## Al3Sc (Pm-3m), Sb randomly substituted for Al, concentration 4% on the aluminum sublattice, 2.9 per 100 sites overall, frozen ions, orientationally averaged
r2SCAN + Kubo-Greenwood on PBEsol geometries results
remark: the extrapolation to zero broadening is over 20% unsure
residual electrical resistivity: 8.4 μΩ·cm
ρ_res/c (c = defect concentration): 2.9 μΩ cm per % of sites